First-principles data

interstitial oxygen close to the interface of a-Al2O3 on 1L MoS2, distance to interface 1 = 5.5 Å, in a-Al2O3, local coordination 2 Al + 1 O at q = +1, 3 Al at q = -2 by HISS (remark: one site in one model; shallow levels aren't counted; its depth differs with its charge) → stable defect charge at EF = EV of 1L-MoS2 1 e, thermodynamically stable charge state q at EF = Ec of monolayer MoS2 -2 e
an O vacancy with 2 N in place of 2 O beside it near the interface of amorphous HfO2 on monolayer MoS2, 1.1 Å into the amorphous HfO2 from interface 1 by HISS (remark: one site in one model; shallow levels aren't counted; involves a charge at which two N have bonded as N2 or its anion; the defect moves or rebonds away from this site; includes a wider rearrangement of the stack) → stable defect charge at EF = EV of 1L-MoS2 6 e, thermodynamically stable charge state q at EF = Ec of monolayer MoS2 0.00 e
an S vacancy with added F near the interface of amorphous SiO2 on monolayer MoS2, 1.5 Å into the monolayer MoS2 from interface 1 by HISS (remark: one site in one model; shallow levels aren't counted) → stable defect charge at EF = EV of 1L-MoS2 1 e, thermodynamically stable charge state q at EF = Ec of monolayer MoS2 -1 e